crystal	symmetry	system	functional	remark	result
the reaction Mo((CH3)3CN)2(N(CH3)2)2* → Mo((CH3)3CN)(N(CH3)2)2* + (CH3)3CN* on Si-terminated tetragonal MoSi2(112) precovered with 4.8 Cl per nm²	-	1.65 nm² cell	harmonic transition-state theory on r2SCAN+rVV10//rev-vdW-DF2	the same calculation in rev-vdW-DF2 missed its lab check on clean surfaces' barriers; the surface itself rearranges; the layer rearranges into a higher form than its reference, and a lower one may exist; only an estimate, as no saddle converged; may be too fast, as any rise to the separated fragments isn't counted	log10 of the forward rate constant in s⁻¹ (200 °C) -16.7; log10 of the forward rate constant in s⁻¹ (300 °C) -11.8; log10 of the forward rate constant in s⁻¹ (400 °C) -8.3; log10 of the reaction probability per collision from the gas (300 °C, if the layer doesn't block it) -17.4
Si$_{2}$N$_{2}$O in the amorphous state	-	reaction Si-O + CH3OH → Si-OCH3 + H-O of one molecule with one Si-O bond, one site selected for a low-lying transition state and product, d(Si–O) = 1.63 Å, ∠Si–O–Si = 120°, attacked Si with 3 O and 1 N neighbors, leaving O with 2 Si	r2SCAN+rVV10	not checked against measurements; a learned potential made the glass	energy of the molecule beside the bond before it reacts (relative to the free gas and the empty glass) -0.70 eV
amorphous In-Zn oxide (In:Zn = 5:1)	-	O atom (neighbours In at 2.14 Å (which has 6 O), In at 2.16 Å (6 O), In at 2.17 Å (5 O), In at 2.21 Å (5 O); 3.04 Å from the defect) at an O vacancy (charge 0; the missing O was bonded to 3 In; nearest metals In at 2.3 Å, In at 2.3 Å, In at 2.4 Å, In at 2.8 Å and In at 3.2 Å)	LAK with a full core hole on r2SCAN geometries	such values missed their lab check; a learned potential made the glass	shift of the onset of the O K-edge absorption (relative to the same atom without the defect) -0.41 eV; shift of the centroid of the O K-edge absorption (relative to the same atom without the defect) -0.13 eV
wurtzite GaN	P6$_{3}$mc	Mn atom occupying a Ga lattice site paired with a Be atom occupying a Ga lattice site, charge +1, spin 1, about Cs symmetry, nucleus: Mn with 4 N at 1.72 to 1.84 Å, part of the defect and with the most spin	DD-PBE0 on HSE06 geometries	-	net spin on the atom (in its Voronoi cell) 2.060 electrons
gas-phase reaction Hf(CH3O)(MeCp)2(CH3) + Si(O)(OSiH3)2 → Hf(OSi(OCH3)(OSiH3)2)(MeCp)2(CH3)	-	second reactant: a molecular model of a silanone, which is an Si=O; surface modeled: silica	ωB97X-D3(BJ)	-	Hf-O distance (broken bond, in the product) 4.16 Å; Hf-O Mayer bond order (broken bond, in the product) 0.00; Hf-O distance (new bond in the product) 1.99 Å; Hf-O Mayer bond order (new bond in the product) 0.85; Si-O distance (new bond in the product) 1.63 Å; Si-O Mayer bond order (new bond in the product) 1.21
reactant complex of the gas-phase abstraction W((CH3)3CN)2(N(CH3)2)2 + OH → W((CH3)3CN)2(CH3NCH2)(N(CH3)2) + H2O	-	doublet state	r2SCAN-D4//ωB97X-D3(BJ)	not checked against measurements	enthalpy at 298 K relative to the separated reactants -181.1 kJ/mol
exchange reaction In(C$_{2}$H$_{5}$)$_{2}$F(g) + Zn(C$_{2}$H$_{5}$)$_{2}$(g) → In(C$_{2}$H$_{5}$)$_{3}$(g) + Zn(C$_{2}$H$_{5}$)F(g)	-	-	ωB97X-D3(BJ)	-	In-C distance (new bond in the first product) 2.16 Å; In-C Mayer bond order (new bond in the first product) 0.98; Hirshfeld charge on the In in the first product 0.57 e; Zn-F distance (new bond in the second product) 1.76 Å; Zn-F Mayer bond order (new bond in the second product) 0.79; Hirshfeld charge on the Zn in the second product 0.56 e
polar o-Hf$_{0.5}$Zr$_{0.5}$O$_{2}$ with 3.12% of the cations replaced by Ba and 1.56% of the O sites left vacant as compensation	-	(111) film, -3% biaxial strain, one Zr$_{16}$Hf$_{15}$BaO$_{63}$ SQS	r2SCAN meta-GGA	not checked against measurements	calculated band gap (counting any defect levels) 4.33 eV
monoclinic HfO2	P21/c	Nb on Hf's site next to Sc on Hf's site, charge +1, spin 1/2, about C1 symmetry, nucleus: Hf with 7 O at 2.03 to 2.23 Å, 2.15 Å from the atom with the most spin	PBEsol on HSE06 geometries	-	net spin on the atom (in its Voronoi cell) -0.010 electrons
amorphous oxide with a metal composition of In:Ga:Zn = 1:4:1	-	O atom (bonded to 1 In, 1 Ga and 1 Zn; to 1 In, 2 Ga and 1 Zn without the defect; 3.81 Å from the defect) at interstitial H (charge -1; as a hydroxyl; nearest metals Ga at 2.5 Å, Ga at 2.6 Å, In at 2.8 Å, Ga at 2.8 Å and Ga at 3.6 Å)	r2SCAN meta-GGA	not checked against measurements; a learned potential made the glass; metals trap two of the electrons, and in HSE06 such forms are almost never as stable as charge +1; without the cell's charged background, about 0.2 eV higher per unit of positive charge; with the core hole its sign may differ	initial-state O 1s binding-energy shift (relative to its element's mean in the defect-free film) -0.41 eV; initial-state O 1s binding-energy shift (relative to the same atom without the defect) -0.37 eV
zinc-blende InP	F-43m	B on In's site next to interstitial H, charge -1, C3v symmetry, further mode above the host's phonon bands: the only one calculated, largest on a P with 3 In as neighbours	r2SCAN meta-GGA	the defect has a further local mode, which wasn't calculated	harmonic wavenumber 393 cm-1
α-cristobalite SiO2(101) with 4.9 single silanols per nm²	-	reaction O-H* + Ta(NMe2)5 → O-Ta(NMe2)4* + HNMe2 (first ligand exchange), 1.63 nm² cell	ωB97M-V//r2SCAN+rVV10	r2SCAN+rVV10 missed its lab check on barriers; a lower path may exist; the saddle may be that of another motion	activation barrier (largest rise from a minimum to a saddle) 0.13 eV